Within GGA-PBEsol, trigonal CdZn₂Se₂Te(112̄0) surface [P3m1, #156] (thickness t = 4.2 Å) is found to have an E_vac − E_CBM of 3.44 eV.
The (001) surface of TlI3 [Pnma] (9.6 Å film) was studied in HSE, where its E_vac − E_CBM equals 4.05 eV.
Within r²SCAN, trigonal MgInVCl₆(112̄0) surface [P312, #149] (thickness t = 6.3 Å) is found to have an E_vac − E_CBM of 5.17 eV.
Within DFT-LDA, the (11-20) surface of Al4N2PAs [P3m1] (3.5 Å film) is found to have an E_vac − E_CBM of 3.21 eV.
The (001) surface of K2TiBr4I2 [C2/m] (6.2 Å film) was studied in r²SCAN, where its E_vac − E_CBM equals 4.78 eV.
monoclinic SrTcO₃(100) surface [C2/m, #12] (thickness t = 18.2 Å) was studied in r²SCAN, where its E_vac − E_CBM equals 3.08 eV.
A nanosheet of monoclinic Mo₃S₅Te [Cm, #8] (1-layer slab) was studied in r2SCAN+SOC (remark: doubtful), where its E_vac − E_CBM equals 3.69 eV.
Within GGA-PBEsol, the (100) surface of Cd4SnS5 [I4/mmm] (7.7 Å film) is found to have an E_vac − E_CBM of 4.57 eV.
Within SCAN+rVV10, Se-site S (site 1 of 2) in a sheet of ReSeTe (1-in-12 replacement) (remark: doubtful) is found to have an E_vac − E_CBM of 3.84 eV.
Within r²SCAN, the (010) surface of HgZn3SSe3 [Cm] (10.0 Å film) is found to have an E_vac − E_CBM of 4.15 eV.
The (010) surface of Ga5PAs3Sb [Cm] (6.0 Å film) was studied in HSE, where its E_vac − E_CBM equals 4.61 eV.
The (010) surface of MgBi2O4 [C2/m] (6.7 Å film) was studied in HSEsol, where its E_vac − E_CBM equals 2.75 eV.
Within r²SCAN, cubic MgAgP(110) surface [F4̄3m, #216] (thickness t = 10.7 Å) is found to have an E_vac − E_CBM of 3.90 eV.
orthorhombic LaScAl₂O₆(100) surface [Imm2, #44] (thickness t = 7.9 Å) was studied in GGA-PBEsol (remark: doubtful: the cell's symmetry or starting geometry may have kept it from a lower structure), where its E_vac − E_CBM equals 3.26 eV.
trigonal LaMnSbO₆(112̄0) surface [P312, #149] (thickness t = 7.7 Å) was studied in HISS, where its E_vac − E_CBM equals 4.36 eV.
Within BEEF-vdW, a nanosheet of tetragonal YBiO₂I₂ [P4mm, #99] (2L) (remark: doubtful) is found to have an E_vac − E_CBM of 4.78 eV.
Within N12-SX, cubic Fr₂KAlCl₆(110) surface [Fm3̄m, #225] (thickness t = 11.2 Å) is found to have an E_vac − E_CBM of 1.92 eV.
Within GGA-PBEsol, orthorhombic Ba₂MgBi₂(110) surface [Cmc2₁, #36] (thickness t = 9.6 Å) is found to have an E_vac − E_CBM of 2.29 eV.
Within r²SCAN, the (100) surface of RbKBi2O4 [C2] (16.3 Å film) is found to have an E_vac − E_CBM of 2.98 eV.
A sheet of h-BN [P63/mmc] (5 layers) was studied in DFT-LDA, where its E_vac − E_CBM equals 2.03 eV. As measured, BN (cubic, F-43m) has an electron affinity of -0.3 eV.
monoclinic Al₅P₄As(010) surface [Cm, #8] (thickness t = 5.8 Å) was studied in HSE, where its E_vac − E_CBM equals 4.96 eV.
Within HSE, orthorhombic YAsO(100) surface [Imm2, #44] (thickness t = 3.9 Å) is found to have an E_vac − E_CBM of 3.33 eV.
Within r²SCAN, the (100) surface of RbCaCl3 [I4/mcm] (14.7 Å film) is found to have an E_vac − E_CBM of 1.77 eV.
A nanosheet of monoclinic WMo₄Se₁₀ [Cm, #8] (1-layer slab) was studied in DFT-LDA, where its E_vac − E_CBM equals 4.16 eV.
Within GGA-PBEsol, Se-site Te (site 1 of 6) in a sheet of WMo₄S₄Se₆ (1-in-12 replacement) (remark: doubtful) is found to have an E_vac − E_CBM of 4.02 eV.
Within GGA-PBEsol, perovskite GdNiO₃(100) surface [Pnma, #62] (thickness t = 8.2 Å) is found to have an E_vac − E_CBM of 5.50 eV.
Within PBEsol+D3(BJ), orthorhombic Rb₂GeClBr₃(100) surface [Immm, #71] (thickness t = 12.9 Å) is found to have an E_vac − E_CBM of 3.12 eV.
Within GGA-PBEsol, orthorhombic InGa₄Sb₅(100) surface [Imm2, #44] (thickness t = 4.4 Å) is found to have an E_vac − E_CBM of 3.88 eV.
Within mTASK, the (010) surface of Cs2In2As2O [C2/m] (10.8 Å film) is found to have an E_vac − E_CBM of 1.59 eV.
monoclinic Zr₂NiS₄(010) surface [Cm, #8] (thickness t = 3.6 Å) was studied in r²SCAN, where its E_vac − E_CBM equals 4.39 eV.
The (010) surface of K2MgH3F [Immm] (10.1 Å film) was studied in GGA-PBEsol, where its E_vac − E_CBM equals 1.02 eV.
Within TASK, tetragonal BeHg₃Te₄(100) surface [I4̄2m, #121] (thickness t = 12.6 Å) (remark: doubtful: the cells may differ in a second way, such as a distortion that only some of them made, so their differences needn't come from the stated change) is found to have an E_vac − E_CBM of 3.74 eV.